formula; space group; case; theory; remark; result
amorphous InGaZnO₄ with a low mass density of 5.53 g cm⁻³; -; "O atom (bonded to 2 In and 1 Zn; 3.04 Å from the defect) at an O vacancy (charge +2; the missing O was bonded to 3 In and 1 Zn; nearest metals In at 2.2 Å, In at 2.4 Å, In at 2.8 Å, In at 3.3 Å and Zn at 3.5 Å)"; LAK on r2SCAN geometries; "such values missed their lab check; a learned potential made the glass; includes a lasting rearrangement of the glass"; ¹⁷O quadrupolar coupling constant C_Q 4.15 MHz
gas-phase reaction As(OtBu)3 + H2O → As(OH)(OtBu)2 + tBuOH; -; -; PBE0-D3(BJ); not checked against measurements; "ΔrH(298 K) -3.3 kJ mol⁻¹; reaction entropy at 298 K and 1 bar 43 J/(mol K)"
Ga-Zn-O in the amorphous phase (Ga:Zn at. ratio 1:1); -; "Zn atom (neighbours O at 1.92, 1.93 and 2.00 Å; H at 1.67 Å; nearest metal Zn at 2.69 Å; 1.67 Å from the defect) at interstitial H (charge 0; as H on metal; nearest metals Zn at 1.7 Å, Zn at 1.9 Å, Ga at 3.1 Å, Zn at 3.4 Å and Ga at 3.6 Å)"; r2SCAN meta-GGA; "a learned potential made the glass; the structure isn't a minimum in HSE06; the isotropic part lacks core polarization; this form is never the stable one in HSE06"; "⁶⁷Zn isotropic hyperfine parameter A_iso 31.3 MHz; principal ⁶⁷Zn hyperfine coupling constant of smallest magnitude 15.8 MHz; principal ⁶⁷Zn hyperfine coupling constant of intermediate magnitude 25.3 MHz; zinc-67 principal hyperfine parameter A of largest magnitude 52.8 MHz"
wurtzite-type CoO(0001) surface with a bridging OH coverage of 5.7 nm⁻² (model of the native oxide of Co); -; "reaction [C5H7O2]* + Hf(NMe2)4 → NMe2* + [C5H7O2]Hf(NMe2)3* (Hf(NMe2)4 = tetrakis(dimethylamido)hafnium) at a full inhibitor layer of acetylacetone (enol) (bound by Hacac + OH* → C5H7O2* + H2O; 2.8 per nm²), 1.40 nm² surface unit cell"; optB88-vdW//r2SCAN+rVV10; "not checked against measurements; a surface atom is drawn up, over an unknown barrier; other bonds change too; this method nearly closes the oxide's gap"; reaction energy from the separated reactants to the adsorbed products 0.16 eV
ZrO₂:Ce (Pca2₁, Ce on 6.25% of cation sites); -; -1% biaxially strained (111) film, disorder represented by a single Zr₃₀Ce₂O₆₄ SQS, concerted polarization flip, polar and spacer layers exchanging roles; r2SCAN meta-GGA; "the same calculation in r2SCAN+rVV10 missed its lab check; real films switch at far lower fields"; "Ec (intrinsic, max. path slope, forward) 7.6 MV/cm; intrinsic coercive field from the maximum slope of the switching path, backward 7.6 MV/cm"
neutral Si–O bond hydrolysis in Si(OH)₃–OSiH₃ (SiO₂ cluster model) in water; -; pure water, 6 explicit water molecules added, via the associative pathway; ωB97M-V/SMD//B3LYP-D4; "this method missed its lab check; the change with temperature is unreliable"; "activation free energy at 80 °C (largest rise from the reactants or any earlier minimum) 90.2 kJ mol⁻¹; log₁₀(k_TST/s⁻¹) per bond (pure H₂O, 80 °C) -0.5; activation free energy at 160 °C (largest rise from the reactants or any earlier minimum) 108.1 kJ mol⁻¹; log₁₀(k_TST/s⁻¹) per bond (pure H₂O, 160 °C) -0.1"
Al₂MgO₄ spinel; Fd3̄m, no. 227; Mo atom occupying an Al lattice site; r2SCAN with HSE06 band edges; -; "no-phonon line energy for electron trapping by the defect in charge state +1 3.81 eV; lattice reorganization energy λ (e⁻ capture, initial q = +1) 1.01 eV; mean phonon energy of the q → q − 1 electron-capture transition with q = +1 89 meV; lower-bound Huang-Rhys factor for capture of an electron by the defect with charge +1 11.4; classical NMP barrier (e⁻ capture, initial charge state +1) 1.94 eV; full width at half maximum of the emission band at 300 K for electron capture at charge +1 0.73 eV"
gas-phase dissociation MoCpMe2 → MoMe2 + Cp; -; -; PBE0-D3(BJ)//ωB97X-D3(BJ); "not checked against measurements; a ground state's spin is unsure"; energy required to break the bond at T = 0 K 3.18 eV
(0001)-oriented β-Si₃N₄ with 6.0 NH₂ and 6.0 NH surface species per nm²; -; "band of the antisymmetric N-H stretch of hydrogen-bonded NH2 bonded to Si (the higher in wavenumber of 2 such; one mode per cell) at the reacting site after the step N-MoF5* + N2H4 → N-MoF4(NHNH2)* + HF (earlier: MoF6 binds at N-H and loses F as HF; one surface proton had also moved), 1.5 nm² supercell"; DFT (PBEsol); the product may have lower forms; avg. bond length (stretching bonds) 1.017 Å
amorphous oxide with a metal composition of In:Ga:Zn = 2:2:1; -; Zn atom (bonded to 4 O at 1.93 to 2.08 Å), quenched structure 7, no defects; r2SCAN meta-GGA; "such values missed their lab check; a learned potential made the glass"; "⁶⁷Zn C_Q 16.2 MHz; asymmetry parameter of the nuclear quadrupole interaction 0.22"
electron-impact cracking of SnH₃(SH) gas to SnH₂(SH)⁺ + H + 2e⁻; -; -; B2GP-PLYP-D3(BJ)//ωB97X-D3(BJ); not checked against measurements; 0 K thermochemical limit for the reaction 10.26 eV
gaseous ZrCp(NMe2)3; -; name: (cyclopentadienyl)tris(dimethylamido)zirconium; ωB97M-V without VV10//ωB97X-D3(BJ); -; permanent electric dipole moment 0.26 D